r2SCAN+U+rVV10 predicts that Fe2(C2O4)(HPO4)2·2H2O (space group No. 2) has a bulk modulus of 43 GPa.
r2SCAN+U predicts that Cu3MgV4O14 (space group P1) has a bulk modulus of 74 GPa.
r2SCAN predicts that KPO2F2 (space group No. 62) has a bulk modulus of 20 GPa.
r2SCAN gives LuPaO4 (space group P4/mmm) a bulk modulus of 218 GPa.
r2SCAN predicts that Y3Ge7 (space group No. 65) has a bulk modulus of 79 GPa.
r2SCAN predicts that Ca3Si2As4 (space group No. 14) has a bulk modulus of 54 GPa.
r2SCAN predicts that Zn2SeS (space group P-4m2) has a bulk modulus of 71 GPa.
r2SCAN predicts that AlZnON (space group No. 31) has a bulk modulus of 179 GPa.
r2SCAN gives Ga5Mn2Hf (space group No. 139) a bulk modulus of 99 GPa.
r2SCAN+U gives KCuMg3V3O12 (space group C2/c) a bulk modulus of 106 GPa.
r2SCAN predicts that VBa3O6 (space group No. 2) has a bulk modulus of 57 GPa.
PBEsol gives Co5Ti4Mg (space group No. 166) a bulk modulus of 166 GPa.
r2SCAN gives RuLi2O3 (space group No. 11) a bulk modulus of 133 GPa.
r2SCAN gives Co2InGe (space group Fm-3m) a bulk modulus of 150 GPa.
r2SCAN predicts that AlY3N (space group No. 221) has a bulk modulus of 93 GPa.
r2SCAN+U+rVV10 gives VMg2O3 (space group No. 71) a bulk modulus of 177 GPa.
r2SCAN gives Mn4Sc3LuSi4 (space group No. 6) a bulk modulus of 90 GPa.
r2SCAN predicts that V2Ti2AlN3 (space group No. 194) has a bulk modulus of 211 GPa.
r2SCAN gives BiNiCe (space group No. 216) a bulk modulus of 77 GPa.
r2SCAN predicts that Th2SiN2 (space group No. 139) has a bulk modulus of 75 GPa.
r2SCAN gives BaSr2MgSi2O8 (space group P-3m1) a bulk modulus of 110 GPa.
r2SCAN gives Cd2V2O7 (space group C2/m) a bulk modulus of 95 GPa.
r2SCAN predicts that MAB phase AlMn2B2 (space group No. 65) has a bulk modulus of 138 GPa.
r2SCAN+rVV10 gives CuVAs2S6 (space group P1) a bulk modulus of 44 GPa.